Computed values

With r2SCAN shifted to the HSE06 gap, we obtain for Na3CeF7 (sodium cerium fluoride) [Cm] a refractive index for 589 nm light polarised at an angle of 23° to the a-axis of 1.47, a refractive index at 589 nm at 16° to the c axis of 1.48 and a refractive index nb at 589 nm of 1.50.
Calculations on Sn2SiS4 [Cm] with r2SCAN+rVV10 shifted to the HSE06 gap yield a refractive index along c* at a wavelength of 589 nm of 3.09, an index of refraction for a-polarized light (589 nm) of 3.32 and a refractive index nb at 589 nm of 3.51.
Calculations on NaZnF4 (sodium zinc fluoride) [P2_1/c] with r2SCAN shifted to the HSE06 gap yield a refractive index at 589 nm at 43° to the c axis of 2.26, a refractive index nb at 589 nm of 2.74 and a refractive index for 589 nm light polarised at an angle of 26° to the a-axis of 2.80.
With r2SCAN shifted to the HSE06 gap, we obtain for Sr3Al2WO9 (strontium aluminum tungsten oxide) [P-3m1] an ordinary-ray index of refraction at a wavelength of 589 nm of 2.09 and an index of refraction for c-polarized light (589 nm) of 2.10.
Calculations on Ba2MnSi2O7Cl [P4bm] with r2SCAN+U shifted to the HSE06 gap yield an ordinary-ray index of refraction at a wavelength of 589 nm of 1.82 and an index of refraction for c-polarized light (589 nm) of 1.77.
With r2SCAN shifted to the HSE06 gap, we obtain for Ca2ScGaS5 [Cmc21] an index of refraction for a-polarized light (589 nm) of 2.53, a refractive index nb at 589 nm of 2.47 and an index of refraction for c-polarized light (589 nm) of 2.51.
With r2SCAN shifted to the HSE06 gap, we obtain for Na4(O2)F5 [C2/m] a refractive index nb at 589 nm of 1.74, a refractive index for 589 nm light polarised at an angle of 19° to the a-axis of 1.88 and a refractive index at 589 nm at 49° to the c axis of 2.14.
Calculations on CeErSe3 (cerium erbium selenide) [Cmcm] with r2SCAN+rVV10 shifted to the HSE06 gap yield an index of refraction for a-polarized light (589 nm) of 2.75, a refractive index nb at 589 nm of 2.72 and an index of refraction for c-polarized light (589 nm) of 2.73.
With r2SCAN shifted to the HSE06 gap, we obtain for EuHf(PO4)2 [C2/m] a refractive index nb at 589 nm of 1.68, a refractive index for 589 nm light polarised at an angle of 4° to the a-axis of 1.69 and a refractive index at 589 nm nearly normal to the ab plane of 1.78.
With r2SCAN+U+rVV10 shifted to the HSE06 gap, we obtain for K2MnBr4Cl2 [C2/m] a refractive index at 589 nm at 13° to the c axis of 2.87, a refractive index for 589 nm light polarised at an angle of 26° to the a-axis of 2.79 and a principal refractive index at 589 nm (8° from b) of 3.36.
Calculations on C10H6N2S2 [C2/c] with r2SCAN+rVV10 shifted to the HSE06 gap yield a refractive index for 589 nm light polarised at an angle of 52° to the a-axis of 1.71, a refractive index nb at 589 nm of 2.18 and a refractive index at 589 nm at 35° to the c axis of 2.26.
With r2SCAN+rVV10 shifted to the HSE06 gap, we obtain for Cs5GeP3 [Pnma] an index of refraction for a-polarized light (589 nm) of 3.08, a refractive index nb at 589 nm of 2.38 and an index of refraction for c-polarized light (589 nm) of 3.21.
With r2SCAN shifted to the HSE06 gap, we obtain for LaCe2GeN5 [I4/mcm] an ordinary-ray index of refraction at a wavelength of 589 nm of 3.94 and an index of refraction for c-polarized light (589 nm) of 3.54.
Calculations on CsTa2(P3O10)(PO4)2 [P-1] with r2SCAN shifted to the HSE06 gap yield a principal refractive index at 589 nm (40° from b) of 1.68, a refractive index at 589 nm at 37° to the c axis of 1.69 and a refractive index for 589 nm light polarised at an angle of 38° to the a-axis of 1.70.
Calculations on C11H8IN3O [P-1] with r2SCAN+rVV10 shifted to the HSE06 gap yield a principal refractive index at 589 nm (23° from b) of 1.61, a refractive index for 589 nm light polarised at an angle of 18° to the a-axis of 2.00 and a refractive index at 589 nm at 32° to the c axis of 2.34.
With r2SCAN+rVV10 shifted to the HSE06 gap, we obtain for Cs2HfSeS2 [Cmcm] an index of refraction for a-polarized light (589 nm) of 2.15, a refractive index nb at 589 nm of 2.22 and an index of refraction for c-polarized light (589 nm) of 2.35.